Calculated properties

CCSD(T)//ωB97X-D3(BJ) predicts that gaseous HfF(OH)3 (name: fluorotrihydroxohafnium) (remark: not checked against measurements) has a vertical ionization potential of 11.70 eV and an IP_ad of 11.11 eV.